DFT results

Within PBE0-D3(BJ)//ωB97X-D3(BJ), the dissociative attachment process e + OsCl₄ → Cl + OsCl₃⁻ in the gas phase (remark: not checked against measurements; a ground state's spin is unsure) is found to have a thermochemical threshold energy at 0 K of 0.04 eV. Within r2SCAN+rVV10, initially bare CoSi2(111), ending in a Si-Co-Si trilayer, after adsorbing 3.6 H per nm² (1.10 nm² cell) is found to have a mean Bader charge before the modification (surface Co bonded to 1 H of the added atoms) of -1.02 e, a mean Bader charge after the modification (surface Co bonded to 1 H of the added atoms) of -0.84 e, a mean length of the intact back bonds to Si before the modification (surface Co bonded to 1 H of the added atoms) of 2.287 Å and a mean length of the intact back bonds to Si after the modification (surface Co bonded to 1 H of the added atoms) of 2.315 Å. An O atom (bonded to 2 In and 1 Ga; 3.13 Å from the defect) at an O vacancy (charge 0; the missing O was bonded to 2 In and 1 Ga; nearest metals Ga at 1.7 Å, In at 2.0 Å, In at 2.5 Å, Zn at 2.9 Å and In at 3.0 Å) in amorphous InGaZnO4 (cooled at 270 K/ps) was studied in HSE06 on r2SCAN geometries (remark: such values missed their lab check; a learned potential made the glass), where its quadrupole coupling C_Q of ¹⁷O equals 4.61 MHz. Within r2SCAN, an La atom dissolved interstitially in amorphous Al₂O₃ (charge +3, mean over cells' lowest sites) (remark: a learned potential made the glass) is found to have a Bader charge of La of 2.19 e and a net spin moment of 0 μB.